Calculated properties

MgO (space group Fm-3m), Ga on Mg's site next to a vacancy of O, charge -1, atom: Mg with 5 O at 2.10 to 2.14 Å, 2.1 Å from the defect by HSE06 ΔSCF on r²SCAN geometries (remark: such values missed their lab check, which had only other elements; the frozen core may make Mg's shifts 10 to 20% too large; less sure, as charge may have moved towards the hole) => core-level Mg 2p binding-energy shift (relative to the perfect crystal) -1.20 eV
bixbyite In2O3, defect pair of a Mo-for-In substitution and a Mg-for-In substitution (Mo_In–Mg_In), charge +2, on the In site with 6 O at 2.18 Å and the In site with 6 O at 2.13 to 2.23 Å, atom: Mg with 6 O at 2.03 to 2.51 Å, part of the defect by PBEsol ΔSCF on r²SCAN geometries (remark: such values missed their lab check, which had only other elements; the frozen core may make Mg's shifts 10 to 20% too large) => core-level Mg 2p binding-energy shift (relative to Mg on In's site at charge -1) 1.23 eV
h-BN, defect pair of a Si-for-B substitution and a Mg-for-B substitution (Si_B–Mg_B), at the measured lattice, charge 0, atom: Mg with 4 N at 1.89 to 2.30 Å, part of the defect by PBEsol ΔSCF on r²SCAN geometries (remark: such values missed their lab check, which had only other elements; the frozen core may make Mg's shifts 10 to 20% too large) => core-level Mg 2p binding-energy shift (relative to Mg on B's site at charge -1) 1.42 eV